{"formula": "triclinic Cu19Sn16", "sg": "P1", "case": "(01-1)-oriented surface", "xc": "r2SCAN", "remark": "on the Cu5Sn4 side of (01−1), C next to Cu, O to Cu and Sn", "barrier to splitting adsorbed CO2 in r2SCAN [eV]": 1.26, "barrier to splitting gaseous CO2 in r2SCAN [eV]": 1.188, "energy of CO2's fragments side by side in r2SCAN [eV]": 0.94, "transition-state energy for splitting CO2 in r2SCAN [eV]": 1.19}